- Ca2CuN2 in I4/mmm: DFT-r2SCAN calculated band gap Eg 0.00 eV
- SiC: 4H-SiC with 3 C, 1 P and 1 H added, and 1 Si removed, in charge state +1, structure 4901ad: DFT-r2SCAN E − E_start -0.22 eV
- 2% compressively strained CH₃/Ge₁Si₁Ge₁/H slab at a sheet electron concentration of 9 × 10^12 cm^-2: LDA (rigid bands) Stark shift of the band gap 0 meV, capacitance-equivalent thickness (CET) 1.68 nm
- orthorhombic ordered BeTe₀.₅Se₀.₅ in Pna2₁: DD-RSH-CAM bandgap calculated with the DD-RSH-CAM functional 3.75 eV
- BaCa3Ti2O7(O2) in Pmc21: DFT-r2SCAN net magnetic moment μ 0.00 μB per atom
- V7Pt in I4/mmm: DFT-PBE ρ 8.45 g/cc, energy relative to competing phases 4 meV atom⁻¹, atomisation energy per atom 5.64 eV per atom, D(EF) 0.69 per eV per atom
- YRh2Ge2 in I4/mmm: DFT-r2SCAN ρ 8.39 g/cc, energy relative to competing phases -41 meV atom⁻¹, atomisation energy per atom 5.50 eV per atom, D(EF) 0.48 per eV per atom
- hexagonal LaHSe in P6₃/mmc: the study of doping limits (r2SCAN, against HSE06's band edges) depth of the n-type pinning level below the bottom of the conduction band -0.90 eV, EF − EV at the p-type doping limit 2.14 eV, larger of the n-type and p-type doping limits 2.14 eV
- B2 AuZn in Pm-3m: DFT-r2SCAN net magnetic moment μ 0.00 μB per atom
- tetragonal YSbSe in I4/mmm: r2SCAN+rVV10 E_form -1.54 eV per atom
- cubic AcAlO₃ in Pm3̄m: DFT-HSE06 calculated Eg^dir 5.59 eV
- tetragonal Li₂BeO₂ in I4̄2d: DFT-r2SCAN shear elastic modulus 82 GPa, E-modulus 197 GPa